{"formula": "Co3PtNi2", "sg": "#156", "xc": "LAK", "remark": "doubtful: it includes the strain energy of another functional's geometry", "E_f [eV per atom]": 0.03}